First-principles data

monoclinic SiCO₄ [C2, No. 5] was studied in r2SCAN+rVV10, where its atomic volume equals 13.8 Å3/atom. orthorhombic SnCdSb₂ [Pmma, No. 51] was studied in r2SCAN+rVV10, where its atomic volume equals 34.5 Å3/atom.